The (11-20) face of InNi<sub>2</sub>CoSb (P-6m2, No. 187) (8.2-Å-thick slab) was studied in hybrid DFT (HSE06), where its electronic density of states near the Fermi level (within about 0.2 eV) equals 0.283 states/eV per atom, its spin polarization around the Fermi energy equals 35.53 % and its maximum site-projected spin moment equals 1.863 Bohr magnetons.
Within r²SCAN+rVV10, the (11-20) surface of SrNiSi2 (R3m) (3.9 Å film) is found to have an electronic density of states near the Fermi level (within about 0.2 eV) of 0.617 states/eV per atom.
Within HSEsol, Sn<sub>2</sub>AgAu (P2<sub>1</sub>/m, No. 11) is found to have an electronic density of states near the Fermi level (within about 0.2 eV) of 0.369 states/eV per atom.
Within DFT-PBEsol, AlMo<sub>2</sub>WN<sub>4</sub> (P3m1, No. 156) is found to have an electronic density of states near the Fermi level (within about 0.2 eV) of 0.603 states/eV per atom.
Within r²SCAN+SOC, the (101) face of Ir<sub>3</sub>Si (I4/mcm, No. 140) (10.9-Å-thick slab) is found to have an electronic density of states near the Fermi level (within about 0.2 eV) of 0.711 states/eV per atom.
ZnSc<sub>2</sub>N (Cmcm, No. 63) was studied in r²SCAN+D3(BJ), where its electronic density of states near the Fermi level (within about 0.2 eV) equals 0.433 states/eV per atom.
The (110) surface of ScHfZn2 (P4/mmm) (9.2 Å film) was studied in r²SCAN+SOC, where its electronic density of states near the Fermi level (within about 0.2 eV) equals 0.863 states/eV per atom.
Within HISS, the (110) face of Sc<sub>6</sub>S<sub>5</sub> (C2/m, No. 12) (10.3-Å-thick slab) is found to have an electronic density of states near the Fermi level (within about 0.2 eV) of 0.372 states/eV per atom.
The (11-20) face of Sn<sub>2</sub>CuPd (P-3m1, No. 164) (6.1-Å-thick slab) was studied in DFT-PBEsol, where its electronic density of states near the Fermi level (within about 0.2 eV) equals 0.425 states/eV per atom.
Within DFT (r2SCAN), the (100) face of InIr<sub>2</sub>U<sub>2</sub> (P4/mbm, No. 127) (7.6-Å-thick slab) is found to have an electronic density of states near the Fermi level (within about 0.2 eV) of 1.111 states/eV per atom, a spin polarization around the Fermi energy of 66.03 % and a maximum site-projected spin moment of 2.485 Bohr magnetons.
Within hybrid DFT (HSE06), the (001) face of InAu<sub>3</sub>Sb<sub>2</sub> (I4/mmm, No. 139) (8.6-Å-thick slab) is found to have an electronic density of states near the Fermi level (within about 0.2 eV) of 0.340 states/eV per atom.
Within DFT (LDA), the (111) face of L12 GaPu<sub>3</sub> (5.1-Å-thick slab) (remark: not the ground state) is found to have an electronic density of states near the Fermi level (within about 0.2 eV) of 4.308 states/eV per atom and a spin polarization around the Fermi energy of 72.67 %.
Within hybrid DFT (HSE06), the (110) face of Al<sub>3</sub>ZnNi<sub>4</sub> (P4/mmm, No. 123) (4.0-Å-thick slab) (remark: doubtful) is found to have an electronic density of states near the Fermi level (within about 0.2 eV) of 0.454 states/eV per atom.
A (10-11)-oriented film of LaMg<sub>2</sub>As<sub>2</sub> (approximately 10 Å thick, indexed in the ordered unit cell, with P on the outermost As sites) was studied in DFT (r2SCAN), where its electronic density of states near the Fermi level (within about 0.2 eV) equals 0.431 states/eV per atom.
The (10-10) surface of Ca3AgGa3Sn2 (P-62m) (18.8 Å film) was studied in DFT-PBEsol (remark: doubtful), where its electronic density of states near the Fermi level (within about 0.2 eV) equals 0.394 states/eV per atom.
Within DFT-PBEsol, the (10-10) face of Cu<sub>2</sub>AuY<sub>3</sub>Mg<sub>3</sub> (P-62m, No. 189) (6.4-Å-thick slab) is found to have an electronic density of states near the Fermi level (within about 0.2 eV) of 1.056 states/eV per atom.
The (0001) face of D019 Ir<sub>3</sub>Mo (8.7-Å-thick slab) was studied in mBEEF, where its electronic density of states near the Fermi level (within about 0.2 eV) equals 0.725 states/eV per atom.
Within r²SCAN-L, Al<sub>3</sub>PtY<sub>3</sub>Ge<sub>2</sub> (P-62m, No. 189) is found to have an electronic density of states near the Fermi level (within about 0.2 eV) of 0.433 states/eV per atom.
The (110) face of Cu<sub>3</sub>Ag<sub>2</sub> (P4/mmm, No. 123) (7.9-Å-thick slab) was studied in hybrid DFT (HSE06) (remark: doubtful), where its electronic density of states near the Fermi level (within about 0.2 eV) equals 0.283 states/eV per atom.
The (100) face of CuPd<sub>2</sub>Fe (I4/mmm, No. 139) (7.8-Å-thick slab) was studied in HISS (remark: doubtful: the cells may be in different spin or electronic states, so their differences needn't come from the stated change), where its electronic density of states near the Fermi level (within about 0.2 eV) equals 0.198 states/eV per atom, its spin polarization around the Fermi energy equals 5.70 % and its maximum site-projected spin moment equals 3.695 Bohr magnetons.
The (10-10) surface of BaTaSe3 (P63/mmc) (12.3 Å film) was studied in DFT-PBEsol, where its electronic density of states near the Fermi level (within about 0.2 eV) equals 0.377 states/eV per atom.
A (11-20)-oriented film of Ni<sub>2</sub>ScLaSi<sub>2</sub> (approximately 8 Å thick, indexed in the ordered unit cell, with Ce on the outermost La sites) was studied in DFT-PBEsol (remark: doubtful), where its electronic density of states near the Fermi level (within about 0.2 eV) equals 1.218 states/eV per atom and its maximum site-projected spin moment equals 0.659 Bohr magnetons.
SnZr<sub>2</sub> (I4/mcm, No. 140) was studied in hybrid DFT (HSE06), where its electronic density of states near the Fermi level (within about 0.2 eV) equals 0.298 states/eV per atom.
Within r²SCAN+SOC, the (101) face of Ir<sub>3</sub>Ge (I4/mcm, No. 140) (8.8-Å-thick slab) is found to have an electronic density of states near the Fermi level (within about 0.2 eV) of 0.774 states/eV per atom.
Ag7Cu2 (P-3m1) was studied in hybrid DFT (HSE06), where its electronic density of states near the Fermi level (within about 0.2 eV) equals 0.233 states/eV per atom.
Within r²SCAN+SOC, La2Pd6Sn (P-3m1) is found to have an electronic density of states near the Fermi level (within about 0.2 eV) of 0.552 states/eV per atom.
The (10-10) face of RuTa<sub>2</sub>N<sub>3</sub> (P-62m, No. 189) (13.3-Å-thick slab) was studied in mBEEF, where its electronic density of states near the Fermi level (within about 0.2 eV) equals 0.490 states/eV per atom.
PtIrW<sub>2</sub> (P4/mmm, No. 123) was studied in hybrid DFT (HSE06), where its electronic density of states near the Fermi level (within about 0.2 eV) equals 0.447 states/eV per atom and its ⟨v<sub>F</sub>⟩ equals 5.788 10⁵ m/s.
The (100) face of Al<sub>3</sub>Pt<sub>2</sub>Sr<sub>2</sub> (C2/m, No. 12) (4.9-Å-thick slab) was studied in hybrid DFT (HSE06) (remark: doubtful), where its electronic density of states near the Fermi level (within about 0.2 eV) equals 0.477 states/eV per atom.
Within DFT-PBEsol, the (010) face of Al<sub>5</sub>Pd<sub>2</sub>Ba (Immm, No. 71) (11.0-Å-thick slab) is found to have an electronic density of states near the Fermi level (within about 0.2 eV) of 0.520 states/eV per atom.
The (11-20) face of Ga<sub>2</sub>IrBa (R-3m, No. 166) (6.4-Å-thick slab) was studied in vdW-DF3-opt1, where its electronic density of states near the Fermi level (within about 0.2 eV) equals 0.822 states/eV per atom.
The (0001) face of Zn<sub>3</sub>Ni<sub>2</sub>Ti<sub>2</sub> (R-3m, No. 166) (12.4-Å-thick slab) was studied in r²SCAN+rVV10, where its electronic density of states near the Fermi level (within about 0.2 eV) equals 0.616 states/eV per atom.